* FeMg3S8 in R-3, -3% biaxial strain in the (11-20) plane: GGA-PBEsol lattice constant c 9.898 Å, density 3.295 g/cm³, mean distance to the nearest neighbour 2.213 Å, shortest distance from Fe to its first shell of neighbours 2.241 Å, longest distance from Fe to its first shell of neighbours 2.294 Å, strain normal to the (11-20) plane 2.318 %
* In3GaS6 in R3, +1.5% (0001) biaxial strain: r²SCAN lattice constant a 6.592 Å, lattice constant c 17.23 Å, density 4.659 g/cm³, mean distance to the nearest neighbour 2.521 Å, shortest distance from In to its first shell of neighbours 2.566 Å, longest distance from In to its first shell of neighbours 2.757 Å
* KH3F4 in R-3c, uniaxial [1-100] strain of +1.5%: HSE06@PBE calculated smallest direct gap 9.572 eV
* InAl2P2As in P3m1: PET-OMat-S (machine-learned potential) volume 23.5 Å³/atom
* Mg6CdZnO8 in P4/mmm: revPBE calculated band gap 1.36 eV
* NbTeF2 in P4/mmm: GGA-PBEsol bulk modulus 92 GPa
* Zr2TiVC4 in Pmmm, uniaxial [100] strain of +2%: SevenNet-l3i5 (machine-learned potential) energy relative to the unstrained cell 5.337 meV/atom, uniaxial stress, positive in tension 7.373 GPa
* ZrMoO5 in Pm, -0.5% (010) biaxial strain: GGA-PBE calculated band gap 0.74 eV